Simulation summary

[RPBE//rev-vdW-DF2] the reaction SiBr2I* → SiBrI* + Br* on Si-terminated TaSi2(10-12) (remark: not checked against measurements): reaction energy (each species adsorbed separately) = -0.19 eV
[RPBE//rev-vdW-DF2] CHCHCHC + O → CCHCHC + OH reaction with all species adsorbed on Rh(211) (remark: not checked against measurements): reaction energy (each species adsorbed separately) = -0.14 eV
[rev-vdW-DF2] CH3CCCCH + O → CH2CCCCH + OH reaction with all species adsorbed on Mo(110) (remark: not checked against measurements): reaction energy (each species adsorbed separately) = 1.16 eV
[RPBE//rev-vdW-DF2] surface dissociation step CH3NH2* + * → CH2NH2* + H* on Al/Ni-terminated NiAl(110) (remark: not checked against measurements): reaction energy (each species adsorbed separately) = 0.88 eV
[r²SCAN+rVV10//rev-vdW-DF2] reaction HCOOH* → HCO* + OH* on Ru(10-15) precovered with 0.6 cymene per nm², 1.69 nm² cell, cymene: p-cymene (remark: not checked against measurements; an adsorbed state may be short-lived; the search may have missed a lower arrangement of the layer): reaction energy (each species adsorbed separately) = -1.05 eV
[RPBE//r²SCAN+rVV10] F-terminated Si(100)-(2×1) (one F per dimer atom), etch step (*Si)2(*SiF)SiF + F2(g) → (*Si)2SiF2 + *SiF2 (F2 breaking the Si-Si dimer bond; biaxially strained by -2%), cell area 1.14 nm² (remark: not checked against measurements): reaction energy (from the separated reactants to the product) = -7.08 eV
[rev-vdW-DF2] decomposition of adsorbed Mo(NH)(CO)3 to adsorbed Mo(CO)3 and NH over the Mo/N-terminated (001) surface of β-Mo2N (remark: this method puts whole depositions too far uphill): reaction energy (each species adsorbed separately) = 0.07 eV
[RPBE//r²SCAN+rVV10] otherwise H-covered 4H-SiC(0001) with bilayer steps, reaction NH2* → NH* + H* (decomposition of an adsorbed fragment; the group's H moves to a surface C atom that is two bonds from its site) at two neighbouring atoms of a step's edge (C-NH2 and bare C), 2.62 nm² cell (remark: not checked against measurements; the reference surface relaxed to a lower form): reaction energy = -0.36 eV
[rev-vdW-DF2//r²SCAN+rVV10] Ir(111) with 1.0 O/nm² on the terrace, etch step *Ir + *O → IrO(g) (the Ir is an adatom, and takes O from the terrace), 1.02 nm² supercell (remark: not checked against measurements; its electronic state is in doubt; the open-shell product is less sure): reaction energy (to the separated products) = 4.78 eV
[r²SCAN+rVV10//rev-vdW-DF2] CHCHO(a) → HCO(a) + CH(a) on the nickel (111) surface (remark: not checked against measurements): reaction energy (each species adsorbed separately) = 0.40 eV
[ωB97M-V//r²SCAN+rVV10] amorphous HfO2 with 6.7 OH per 100 Å² of surface, reaction HfCp(NMe2)3 → Hf(C5H5)(NMe2)2* + NMe2* (HfCp(NMe2)3 = (cyclopentadienyl)tris(dimethylamido)hafnium), surface cell area 1.19 nm² (remark: not checked against measurements; one patch of a glass that a learned potential made; the path is probably at a poor site): reaction energy (from the separated reactants to the adsorbed products, with the surface annealed) = -1.53 eV
[RPBE//rev-vdW-DF2] reaction Al(N(CH3)3)* → Al* + N(CH3)3* on Al-terminated γ-TiAl(110) (remark: this method puts whole depositions too far uphill): reaction energy (each species adsorbed separately) = 0.31 eV